Task: estimate the optB88-vdW//r2SCAN+rVV10 result for the reaction RuCpEt(CO)2 → RuC9H10O2* (in which the surface's Si-N bond parts; RuCpEt(CO)2 = dicarbonyl(cyclopentadienyl)(ethyl)ruthenium) at a full inhibitor layer of acetylacetone (enol) (bound by Hacac + NH2* → C5H7O2* + NH3; 3.4 per nm²), less one molecule per cell, on a-Si₃N₄ surface bearing 4.3 NH₂ groups and 4.3 NH groups per nm² (in-plane cell area 1.16 nm²) (remark: not checked against measurements; its edge-sharing tetrahedra may be unusually reactive; one patch of a glass that a learned potential made; the slab has a lower form).
Answer: transition-state energy (relative to the separated reactants) 1.10 eV, activation barrier (from the adsorbed state) 2.25 eV, shift of the transition-state energy by the inhibitor (inhibited less uninhibited surface, each at its best site) 0.87 eV and reaction energy (from the separated reactants to the adsorbed products) 0.54 eV

Task: estimate the HSE06-D3(BJ)//r2SCAN+rVV10 result for the reaction O-H* + AlMe2(OiPr) → O-AlMe2* + iPrOH (AlMe2(OiPr) = isopropoxodimethylaluminium) at a full inhibitor layer of acetic acid (bound by AcOH + OH* → C2H3O2* + H2O; 3.4 per nm²) on a-SiO₂ (4.1 OH/nm²) (in-plane cell area 1.45 nm²) (remark: not checked against measurements; one patch of a glass that a learned potential made; the slab has a lower form).
Answer: transition-state energy (relative to the separated reactants) -0.49 eV, activation barrier (from the adsorbed state) 0.95 eV, reaction energy (from the separated reactants to the adsorbed products) -1.11 eV and reaction energy (from the separated reactants to the separated products) -0.74 eV

Q: What does r2SCAN+rVV10 give for the reaction Hf(NEtMe)4 → C12H31HfN4* + H* (by C-H scission; Hf(NEtMe)4 = tetrakis(ethylmethylamido)hafnium) at a full inhibitor layer of butanethiol (bound by BuSH → C4H9S* + ½ H2; 5.7 per nm²) on bare Ru(0001) surface (in-plane cell area 1.57 nm²) (remark: not checked against measurements; from a constrained structure, not a true saddle)?
A: The transition-state energy (relative to the separated reactants) is 5.18 eV, the activation barrier (from the adsorbed state) is 5.86 eV and the shift of the transition-state energy by the inhibitor (inhibited less uninhibited surface, each at its best site) is 8.64 eV.

Q: What does HSE06-D3(BJ)//r2SCAN+rVV10 give for the reaction Mo(CO)6 → Mo(CO)5* + CO at a full inhibitor layer of benzotriazole (bound by benzotriazole + OH* → C6H4N3* + H2O; 3.6 per nm²) on amorphous Al2O3 with 7.2 OH per nm² (1.11 nm² cell) (remark: not checked against measurements; from a constrained structure, not a true saddle; one patch of a glass that a learned potential made; the slab has a lower form)?
A: The transition-state energy (relative to the separated reactants) is 5.57 eV and the activation barrier (from the adsorbed state) is 6.22 eV.

Task: estimate the r2SCAN+rVV10 result for the reaction Hf(MeCp)2Me(OMe) → C14H19HfO* + H* (by C-H scission; Hf(MeCp)2Me(OMe) = methoxo(methyl)bis(methylcyclopentadienyl)hafnium) at a full inhibitor layer of butanal (bound by butanal → C4H7O* + ½ H2; 4.0 per nm²) on bare W(110) (1.48 nm² cell) (remark: not checked against measurements).
Answer: transition-state energy (relative to the separated reactants) 1.22 eV, activation barrier (from the adsorbed state) 1.99 eV and shift of the transition-state energy by the inhibitor (inhibited less uninhibited surface, each at its best site) 4.16 eV